Simulation summary

Cs3RhCl6 (No. 148) by DFT-PBEsol -> average electron effective mass 1.11 m_e
Zr2TiV6Mn3 (No. 71) by DFT-PBEsol -> electronic DOS in a window of about ±0.4 eV centered on the Fermi energy 1.055 states/eV per atom
Mo4RhPt (F-43m) by DFT-HSE06 -> theoretical band gap Eg 0.00 eV
CsFe2P2 (No. 139), on the lattice of CsFe2As2 by DFT-r2SCAN (remark: doubtful) -> largest atomic spin magnetic moment 1.077 Bohr magnetons
HfCoGe2 (No. 129) by DFT-HSE06 -> lowest Γ-point phonon frequency excluding acoustic modes (imaginary reported as negative) 97.81 cm⁻¹
ZrAg6Al (No. 123) by DFT-r2SCAN -> V/N 17.8 Å³ per atom
Zr2N2O (No. 139), +2% biaxial strain in the (100) plane by GLLB-SC (remark: doubtful) -> direction-averaged hole mass mh (harmonic mean) 0.851 m_e
BeMgO2 (No. 122) by DFT-PBEsol -> VRH shear modulus G 68.76 GPa, Young's modulus (Voigt–Reuss–Hill average) 180.2 GPa, elastic constant C11 254.9 GPa, elastic constant C12 119.8 GPa, elastic constant C13 141.2 GPa
Zn5SeTe4 (No. 82) by Stillinger-Weber (force field) -> V/N 27.2 Å³ per atom
Ta3W3Mo2 (Immm), -1.2% uniaxial strain along [001] by EAM (force field) -> strain energy per atom 2.168 meV per atom, uniaxial stress (tension positive) -3.491 GPa
SnZn5Se5Te (No. 156) by PET-MAD-S 1.6 (machine-learned potential) -> V/N 25.9 Å³ per atom
EuCo4P3 (No. 123), +1% biaxial strain in the (001) plane by DFT-HSE06 -> electronic DOS in a window of about ±0.2 eV centered on the Fermi energy 0.278 states/eV per atom, spin polarization near the Fermi level 13.30 %, largest atomic spin magnetic moment 6.886 Bohr magnetons, strain energy per atom 2.666 meV per atom, average in-plane stress (tensile positive) 3.245 GPa
MgLa2FeO6 (No. 12), at 2 GPa by DFT-PBEsol -> magnetization M 0.20 μB per atom
CrTi5HfN7 (R3m) by DFT-r2SCAN -> electronic DOS in a window of about ±0.4 eV centered on the Fermi energy 0.362 states/eV per atom, spin polarization near the Fermi level -5.15 %, largest atomic spin magnetic moment 2.376 Bohr magnetons
In3GaTeSe3 (R3m) by r2SCAN+D3(BJ) -> V/N 29.7 Å³ per atom
FeCo2Ni (No. 123) by DFT-PBEsol -> lowest Γ-point phonon frequency excluding acoustic modes (imaginary reported as negative) 196.0 cm⁻¹